Formula  Case  Method  Remark  Cl 2p3/2 BE (vs. E_vac of the adsorbate-free surface, one-point calibration to experiment) [eV]
bare β-Si3N4(0001)  Cl atom (bonded to Cl) of intact adsorbed Cl2, coverage 0.67 per nm²  r²SCAN ΔSCF on r²SCAN+rVV10 geometries  its lab check passed, but had no case like this; the surface is metastable, as it has a lower form; at best metastable, as a reacted form is lower; less sure, as electrons probably drifted into a level that the hole pulls down  204.39